Relaxed structures from a DFT study of Ta on Si's site at the Frank partial of vacancy type in Si (Fd-3m)

They can include metastable forms and reference structures, such as a clean host or a free molecule. Learned potentials proposed many of the starting structures, and made any amorphous part.

The defect in the dipole's cell (Si615Ta, net moment 1 μB), relaxed in r2SCAN:
616
Lattice="21.269 -20.057 -2.2998 19.0102 20.057 1.6686 0 0 15.3992" pbc="T T T"
Si 34.035 -6.067 -0.568
Si 34.045 -3.677 -0.582
Si 36.273 -2.794 -0.601
Si 31.855 -7.064 -0.545
Si 29.57 -3.22 -0.532
Si 22.99 -13.389 -0.354
Si 23.021 -11.038 -0.361
Si 29.71 -10.605 -0.443
Si 25.249 -10.171 -0.391
Si 25.279 -7.815 -0.393
Si 20.741 -7.293 -0.359
Si 27.468 -6.824 -0.429
Si 20.738 -4.985 -0.36
Si 27.479 -4.454 -0.412
Si 22.942 -4.21 -0.373
Si 18.603 -1.136 -0.382
Si 18.428 -17.277 -0.322
Si 20.702 -16.526 -0.333
Si 20.734 -14.175 -0.331
Si 16.186 -13.313 -0.289
Si 16.199 -10.951 -0.286
Si 18.481 -10.335 -0.323
Si 18.5 -8.016 -0.336
Si 14.018 -6.873 -0.289
Si 14.036 -4.541 -0.329
Si 16.342 -4.167 -0.348
Si 22.821 -1.925 -0.334
Si 24.95 -1.118 -0.298
Si 11.758 -9.702 -0.184
Si 11.728 -7.316 -0.156
Si 24.944 1.146 -0.194
Si 7.353 -6.046 -0.076
Si 27.252 1.326 -0.103
Si 7.386 -3.63 -0.035
Si 9.657 -2.882 -0.042
Si 0.558 0.39 0.033
Si 2.808 -0.382 0.053
Si 7.305 0.439 0.137
Si 9.542 -0.348 0.246
Si 30.822 0.391 1.203
Si 32.919 -2.884 1.341
Si 13.18 -1.364 1.27
Si 33.025 -0.439 1.267
Si 39.697 -0.381 1.324
Si 37.452 0.395 1.309
Si 30.726 -6.354 1.396
Si 30.749 -3.936 1.371
Si 15.458 -1.138 1.421
Si 30.629 2.946 1.392
Si 32.897 3.667 1.386
Si 32.923 6.088 1.421
Si 26.364 -13.262 1.543
Si 26.392 -10.887 1.529
Si 28.574 -9.892 1.49
Si 28.611 -7.505 1.486
Si 24.12 -7.143 1.539
Si 24.118 -4.816 1.55
Si 26.305 -3.868 1.535
Si 19.637 -1.919 1.54
Si 15.438 1.127 1.518
Si 28.545 7.394 1.515
Si 28.515 9.771 1.537
Si 21.852 -17.288 1.59
Si 24.111 -16.492 1.579
Si 17.315 -14.121 1.628
Si 24.135 -14.129 1.569
Si 19.592 -13.422 1.6
Si 19.619 -11.083 1.597
Si 21.873 -10.317 1.569
Si 15.107 -10.089 1.647
Si 21.894 -7.985 1.564
Si 15.106 -7.744 1.629
Si 17.397 -7.238 1.592
Si 17.421 -4.94 1.576
Si 19.641 -4.225 1.566
Si 12.963 -3.65 1.594
Si 21.788 -1.152 1.585
Si 21.749 1.149 1.638
Si 17.546 1.948 1.587
Si 23.956 4.18 1.64
Si 26.257 4.558 1.624
Si 26.267 6.899 1.604
Si 21.785 8.04 1.649
Si 24.077 10.982 1.618
Si 24.09 13.344 1.631
Si 12.834 -10.638 1.721
Si 26.094 -1.574 1.671
Si 23.904 1.903 1.711
Si 17.36 4.226 1.671
Si 12.772 4.417 1.738
Si 19.56 5.005 1.657
Si 19.547 7.311 1.671
Si 14.989 7.802 1.714
Si 15.02 10.161 1.721
Si 21.797 10.359 1.651
Si 17.247 11.039 1.69
Si 17.274 13.392 1.692
Si 19.529 14.185 1.67
Si 19.555 16.536 1.681
Si 21.828 17.291 1.67
Si 8.407 -6.984 1.835
Si 10.654 -6.362 1.794
Si 10.659 -3.944 1.84
Si 12.799 6.794 1.755
Si 10.561 10.589 1.775
Si 3.969 -3.55 1.919
Si 6.24 -2.799 1.906
Si 10.69 3.142 1.935
Si 6.223 3.657 1.942
Si 6.234 6.05 1.915
Si 8.414 7.049 1.881
Si 6.187 -0.387 2.037
Si 27.728 0.12 1.954
Si 3.947 0.406 1.991
Si 3.986 2.799 1.953
Si 10.563 0.677 2.228
Si 29.719 -0.677 2.987
Si 12.609 -0.117 3.139
Si 36.336 -0.398 3.234
Si 34.113 0.405 3.208
Si 31.865 -7.073 3.317
Si 34.038 -6.059 3.28
Si 34.051 -3.662 3.267
Si 29.593 -3.151 3.262
Si 36.282 -2.793 3.251
Si 34.031 2.823 3.298
Si 36.298 3.571 3.282
Si 29.712 -10.606 3.41
Si 27.477 -6.803 3.419
Si 27.509 -4.425 3.432
Si 16.463 -1.899 3.361
Si 14.229 1.583 3.439
Si 29.622 3.99 3.355
Si 29.621 6.411 3.401
Si 31.867 7.03 3.363
Si 18.431 -17.277 3.535
Si 20.704 -16.525 3.52
Si 20.735 -14.174 3.521
Si 22.991 -13.386 3.497
Si 23.023 -11.034 3.489
Si 18.476 -10.341 3.527
Si 25.252 -10.164 3.459
Si 18.493 -8.023 3.515
Si 25.286 -7.805 3.456
Si 20.732 -7.3 3.492
Si 20.725 -4.993 3.491
Si 14.035 -4.543 3.52
Si 16.341 -4.167 3.5
Si 22.925 -4.218 3.481
Si 22.761 -1.937 3.529
Si 18.608 -1.137 3.452
Si 18.565 1.162 3.506
Si 25.175 7.771 3.533
Si 25.169 10.118 3.532
Si 27.438 10.688 3.475
Si 16.179 -13.32 3.561
Si 16.194 -10.957 3.564
Si 14.016 -6.876 3.559
Si 24.87 -1.117 3.584
Si 20.711 1.933 3.552
Si 27.319 3.677 3.556
Si 13.975 3.866 3.636
Si 20.656 4.239 3.574
Si 16.164 4.817 3.607
Si 22.872 4.957 3.564
Si 16.158 7.143 3.63
Si 22.888 7.257 3.566
Si 18.384 7.993 3.602
Si 18.399 10.326 3.609
Si 20.652 11.099 3.581
Si 20.676 13.438 3.59
Si 16.131 14.132 3.623
Si 22.953 14.144 3.564
Si 16.15 16.496 3.621
Si 18.407 17.298 3.611
Si 11.756 -9.709 3.663
Si 11.726 -7.321 3.692
Si 24.85 1.149 3.682
Si 11.663 7.486 3.694
Si 11.7 9.875 3.694
Si 13.88 10.875 3.655
Si 13.907 13.25 3.652
Si 7.351 -6.042 3.773
Si 7.385 -3.628 3.814
Si 9.657 -2.882 3.807
Si 27.128 1.379 3.82
Si 9.556 6.317 3.805
Si 2.81 -0.382 3.907
Si 0.562 0.391 3.89
Si 7.36 2.873 3.87
Si 9.544 3.887 3.854
Si 7.304 0.438 3.989
Si 9.542 -0.348 4.096
Si 30.73 0.368 4.951
Si 13.19 -1.365 5.119
Si 32.961 -0.427 5.084
Si 30.717 -6.328 5.234
Si 30.732 -3.893 5.193
Si 32.909 -2.868 5.183
Si 39.697 -0.381 5.181
Si 37.454 0.395 5.172
Si 30.613 2.913 5.237
Si 32.882 3.657 5.237
Si 28.573 -9.887 5.338
Si 28.611 -7.498 5.332
Si 15.47 -1.138 5.27
Si 32.915 6.078 5.272
Si 28.549 7.362 5.347
Si 21.85 -17.289 5.444
Si 24.11 -16.492 5.431
Si 24.134 -14.129 5.419
Si 19.587 -13.425 5.45
Si 26.364 -13.261 5.393
Si 19.616 -11.086 5.447
Si 26.392 -10.885 5.378
Si 21.871 -10.319 5.418
Si 21.891 -7.986 5.412
Si 17.391 -7.242 5.442
Si 24.118 -7.142 5.386
Si 17.414 -4.945 5.427
Si 24.117 -4.815 5.396
Si 19.631 -4.228 5.417
Si 26.305 -3.866 5.373
Si 12.965 -3.65 5.443
Si 19.6 -1.923 5.393
Si 21.739 -1.151 5.442
Si 15.444 1.127 5.364
Si 17.555 1.946 5.43
Si 28.517 9.751 5.376
Si 17.309 -14.125 5.479
Si 15.103 -10.093 5.496
Si 15.102 -7.748 5.479
Si 26.061 -1.577 5.522
Si 21.696 1.149 5.497
Si 17.361 4.223 5.519
Si 23.944 4.188 5.491
Si 26.247 4.572 5.477
Si 19.56 5.002 5.505
Si 26.261 6.907 5.454
Si 19.547 7.309 5.52
Si 21.785 8.037 5.496
Si 21.796 10.357 5.499
Si 17.248 11.038 5.541
Si 24.076 10.983 5.464
Si 24.089 13.345 5.479
Si 17.276 13.391 5.544
Si 19.53 14.185 5.521
Si 19.556 16.536 5.533
Si 21.829 17.291 5.522
Si 12.83 -10.642 5.571
Si 10.655 -6.362 5.642
Si 23.835 1.917 5.579
Si 12.774 4.414 5.587
Si 12.801 6.791 5.605
Si 14.991 7.8 5.565
Si 15.022 10.159 5.573
Si 10.565 10.582 5.631
Si 8.408 -6.984 5.678
Si 10.66 -3.944 5.689
Si 8.415 7.047 5.732
Si 3.969 -3.551 5.771
Si 6.24 -2.799 5.758
Si 27.682 0.122 5.804
Si 3.945 0.406 5.846
Si 3.985 2.799 5.805
Si 10.692 3.14 5.785
Si 6.223 3.656 5.792
Si 6.235 6.05 5.766
Si 6.185 -0.388 5.89
Si 10.568 0.676 6.077
Si 29.697 -0.663 6.798
Si 12.615 -0.117 6.987
Si 34.032 -6.052 7.126
Si 34.038 -3.654 7.113
Si 29.581 -3.14 7.104
Si 36.271 -2.79 7.1
Si 36.292 -0.395 7.078
Si 34.05 0.402 7.05
Si 36.286 3.567 7.133
Si 31.861 -7.068 7.151
Si 16.461 -1.899 7.22
Si 34.014 2.819 7.151
Si 29.613 3.98 7.202
Si 29.616 6.403 7.247
Si 31.861 7.025 7.212
Si 22.988 -13.388 7.346
Si 23.021 -11.036 7.338
Si 29.712 -10.607 7.254
Si 25.251 -10.164 7.307
Si 25.284 -7.805 7.303
Si 20.729 -7.302 7.34
Si 27.475 -6.8 7.265
Si 20.721 -4.996 7.34
Si 27.503 -4.421 7.275
Si 22.92 -4.222 7.327
Si 18.605 -1.137 7.319
Si 14.237 1.582 7.288
Si 27.438 10.688 7.313
Si 18.417 -17.279 7.387
Si 20.695 -16.528 7.37
Si 20.73 -14.177 7.371
Si 16.174 -13.322 7.411
Si 16.191 -10.959 7.414
Si 18.473 -10.343 7.376
Si 18.49 -8.024 7.364
Si 14.017 -6.875 7.409
Si 14.035 -4.541 7.37
Si 16.341 -4.167 7.352
Si 22.723 -1.944 7.373
Si 24.822 -1.12 7.422
Si 18.547 1.162 7.365
Si 20.687 1.935 7.417
Si 27.308 3.683 7.404
Si 20.651 4.241 7.427
Si 22.866 4.963 7.417
Si 22.885 7.262 7.418
Si 25.171 7.781 7.382
Si 25.168 10.125 7.38
Si 20.653 11.097 7.432
Si 20.677 13.436 7.441
Si 22.953 14.142 7.415
Si 11.756 -9.704 7.512
Si 11.727 -7.318 7.541
Si 24.807 1.146 7.524
Si 13.977 3.865 7.486
Si 16.166 4.814 7.458
Si 16.16 7.141 7.48
Si 11.666 7.48 7.545
Si 18.386 7.991 7.453
Si 11.705 9.867 7.545
Si 18.4 10.324 7.46
Si 13.881 10.878 7.504
Si 13.907 13.256 7.501
Si 16.132 14.133 7.475
Si 16.151 16.497 7.476
Si 18.408 17.298 7.463
Si 7.353 -6.047 7.622
Si 27.078 1.39 7.648
Si 7.387 -3.631 7.664
Si 9.658 -2.883 7.657
Si 0.552 0.391 7.749
Si 7.361 2.872 7.719
Si 9.545 3.885 7.704
Si 9.558 6.314 7.654
Si 2.804 -0.382 7.762
Si 7.308 0.438 7.838
Si 9.545 -0.348 7.945
Si 30.671 0.365 8.798
Si 32.912 -0.426 8.948
Si 30.73 -3.914 9.024
Si 32.895 -2.869 9.036
Si 13.185 -1.364 8.971
Si 39.665 -0.381 9.035
Si 37.404 0.392 9.029
Si 30.719 -6.34 9.072
Si 15.464 -1.138 9.125
Si 30.594 2.923 9.1
Si 32.868 3.655 9.091
Si 32.909 6.078 9.124
Si 26.363 -13.262 9.241
Si 26.391 -10.887 9.226
Si 28.574 -9.892 9.183
Si 28.611 -7.506 9.174
Si 24.116 -7.144 9.233
Si 24.114 -4.817 9.242
Si 26.298 -3.866 9.216
Si 15.44 1.127 9.222
Si 28.542 7.388 9.182
Si 28.513 9.767 9.218
Si 21.849 -17.29 9.29
Si 24.11 -16.492 9.278
Si 17.304 -14.127 9.329
Si 24.134 -14.13 9.268
Si 19.583 -13.427 9.299
Si 19.615 -11.087 9.296
Si 21.87 -10.32 9.267
Si 15.108 -10.084 9.346
Si 21.89 -7.987 9.261
Si 15.106 -7.741 9.329
Si 17.396 -7.237 9.293
Si 17.419 -4.94 9.278
Si 19.638 -4.225 9.27
Si 12.965 -3.65 9.294
Si 19.618 -1.919 9.257
Si 21.763 -1.15 9.314
Si 17.549 1.947 9.293
Si 23.941 4.191 9.341
Si 26.24 4.59 9.32
Si 26.258 6.921 9.3
Si 21.786 8.039 9.35
Si 24.078 10.981 9.317
Si 24.09 13.343 9.33
Si 12.835 -10.63 9.42
Si 26.006 -1.582 9.35
Si 21.692 1.15 9.354
Si 23.829 1.919 9.436
Si 17.361 4.224 9.373
Si 12.775 4.414 9.438
Si 19.561 5.003 9.36
Si 19.548 7.31 9.372
Si 14.991 7.799 9.414
Si 15.022 10.159 9.422
Si 21.798 10.357 9.351
Si 17.248 11.039 9.392
Si 17.275 13.392 9.396
Si 19.53 14.185 9.373
Si 19.555 16.536 9.385
Si 21.828 17.291 9.373
Si 8.409 -6.987 9.53
Si 10.655 -6.362 9.492
Si 10.66 -3.944 9.54
Si 12.801 6.791 9.457
Si 10.564 10.586 9.472
Si 3.97 -3.552 9.62
Si 6.241 -2.801 9.607
Si 27.611 0.117 9.592
Si 10.691 3.141 9.635
Si 6.224 3.656 9.641
Si 6.235 6.05 9.614
Si 8.416 7.047 9.579
Si 6.189 -0.389 9.738
Si 3.951 0.406 9.693
Si 3.987 2.798 9.654
Si 10.565 0.676 9.927
Si 29.55 -0.762 10.58
Si 12.61 -0.118 10.838
Si 29.557 -3.201 10.93
Si 36.235 -0.394 10.946
Si 33.958 0.392 10.945
Si 31.85 -7.058 11.007
Si 34.028 -6.059 10.975
Si 34.033 -3.666 10.958
Si 36.259 -2.79 10.953
Si 33.991 2.817 11.011
Si 36.27 3.562 10.986
Si 29.604 4.063 11.045
Si 29.709 -10.604 11.106
Si 25.279 -7.815 11.15
Si 27.468 -6.824 11.107
Si 27.492 -4.457 11.113
Si 16.46 -1.898 11.071
Si 14.23 1.582 11.142
Si 29.609 6.457 11.081
Si 31.864 7.043 11.061
Si 18.422 -17.28 11.229
Si 20.698 -16.527 11.217
Si 20.731 -14.177 11.218
Si 22.988 -13.39 11.195
Si 23.019 -11.039 11.187
Si 18.482 -10.333 11.226
Si 25.248 -10.171 11.156
Si 18.499 -8.015 11.214
Si 20.738 -7.294 11.191
Si 20.733 -4.987 11.192
Si 14.036 -4.541 11.22
Si 16.343 -4.166 11.202
Si 22.935 -4.214 11.181
Si 22.778 -1.932 11.245
Si 18.604 -1.136 11.172
Si 18.555 1.164 11.223
Si 27.308 3.72 11.243
Si 25.176 7.775 11.241
Si 25.17 10.12 11.235
Si 27.44 10.685 11.167
Si 16.185 -13.303 11.261
Si 16.201 -10.944 11.264
Si 14.018 -6.874 11.26
Si 24.891 -1.111 11.317
Si 20.699 1.935 11.28
Si 13.976 3.865 11.337
Si 20.656 4.241 11.28
Si 16.165 4.816 11.309
Si 22.872 4.962 11.273
Si 16.159 7.142 11.331
Si 22.888 7.261 11.271
Si 18.385 7.992 11.303
Si 18.401 10.325 11.31
Si 20.654 11.097 11.282
Si 13.902 13.255 11.347
Si 20.678 13.436 11.291
Si 16.126 14.135 11.324
Si 22.954 14.142 11.265
Si 16.142 16.501 11.326
Si 18.399 17.299 11.313
Si 11.758 -9.703 11.364
Si 11.727 -7.316 11.393
Si 24.823 1.157 11.379
Si 11.663 7.487 11.394
Si 11.698 9.877 11.393
Si 13.878 10.879 11.351
Si 7.354 -6.047 11.472
Si 7.387 -3.631 11.514
Si 9.658 -2.883 11.507
Si 27.101 1.427 11.452
Si 9.557 6.317 11.504
Si 2.807 -0.383 11.604
Si 0.556 0.39 11.586
Si 7.361 2.873 11.569
Si 9.545 3.888 11.553
Si 7.307 0.438 11.687
Si 9.543 -0.348 11.795
Ta 30.417 0.459 12.652
Si 13.182 -1.365 12.821
Si 30.702 -6.329 12.936
Si 30.705 -3.896 12.892
Si 32.901 -2.915 12.894
Si 32.828 -0.499 12.884
Si 39.683 -0.382 12.869
Si 37.43 0.391 12.854
Si 32.861 3.698 12.939
Si 28.571 -9.891 13.037
Si 28.602 -7.504 13.029
Si 15.461 -1.138 12.975
Si 30.545 3.072 12.984
Si 32.924 6.107 12.974
Si 28.549 7.382 13.05
Si 21.851 -17.289 13.138
Si 24.11 -16.492 13.127
Si 24.134 -14.13 13.117
Si 19.589 -13.423 13.148
Si 26.363 -13.262 13.091
Si 19.62 -11.083 13.146
Si 26.39 -10.888 13.077
Si 21.874 -10.316 13.117
Si 21.899 -7.982 13.111
Si 17.399 -7.235 13.142
Si 24.127 -7.139 13.084
Si 17.422 -4.938 13.128
Si 24.134 -4.809 13.095
Si 19.641 -4.223 13.119
Si 26.329 -3.861 13.063
Si 12.964 -3.651 13.144
Si 19.621 -1.918 13.105
Si 15.438 1.127 13.072
Si 17.547 1.948 13.143
Si 28.517 9.763 13.077
Si 17.311 -14.122 13.175
Si 15.112 -10.08 13.197
Si 15.109 -7.738 13.18
Si 26.205 -1.554 13.191
Si 21.765 -1.149 13.16
Si 21.724 1.151 13.21
Si 17.361 4.225 13.223
Si 23.953 4.191 13.198
Si 26.257 4.57 13.191
Si 19.561 5.004 13.21
Si 26.267 6.907 13.162
Si 19.548 7.31 13.222
Si 21.786 8.039 13.2
Si 21.798 10.358 13.201
Si 17.247 11.039 13.24
Si 24.078 10.982 13.168
Si 24.09 13.343 13.181
Si 17.274 13.392 13.243
Si 19.529 14.185 13.22
Si 19.554 16.536 13.231
Si 21.828 17.291 13.221
Si 12.839 -10.625 13.273
Si 10.655 -6.362 13.343
Si 27.912 0.151 13.342
Si 23.87 1.919 13.304
Si 12.773 4.416 13.287
Si 12.8 6.793 13.305
Si 14.99 7.802 13.264
Si 15.02 10.161 13.27
Si 10.559 10.593 13.325
Si 8.409 -6.986 13.382
Si 10.66 -3.944 13.39
Si 8.414 7.049 13.43
Si 3.97 -3.551 13.469
Si 6.24 -2.8 13.456
Si 3.948 0.406 13.54
Si 3.987 2.798 13.502
Si 10.69 3.142 13.484
Si 6.224 3.657 13.49
Si 6.235 6.05 13.464
Si 6.187 -0.388 13.586
Si 10.563 0.678 13.777
Si 29.997 -0.814 14.683
Si 12.607 -0.117 14.688
Si 34.072 0.39 14.734
Si 36.31 -0.398 14.775
Si 34.009 2.818 14.833
Si 36.282 3.567 14.827
Si 16.46 -1.899 14.919
Si 29.619 4.085 14.941
Si 31.871 7.049 14.916
Si 14.227 1.583 14.99
Si 29.616 6.47 14.977
Si 27.441 10.686 15.02
Si 18.559 1.163 15.068
Si 20.703 1.935 15.123
Si 27.34 3.656 15.107
Si 20.657 4.241 15.129
Si 22.874 4.962 15.122
Si 22.889 7.261 15.121
Si 25.176 7.776 15.089
Si 25.17 10.121 15.085
Si 20.653 11.098 15.131
Si 20.677 13.437 15.139
Si 22.953 14.142 15.114
Si 13.974 3.866 15.186
Si 16.163 4.818 15.158
Si 16.158 7.144 15.18
Si 11.663 7.487 15.243
Si 18.384 7.993 15.152
Si 11.698 9.876 15.241
Si 18.399 10.326 15.159
Si 13.878 10.879 15.201
Si 13.902 13.255 15.196
Si 16.127 14.133 15.171
Si 16.144 16.497 15.17
Si 18.402 17.298 15.159
Si 7.36 2.873 15.418
Si 9.544 3.888 15.403
Si 9.556 6.318 15.354
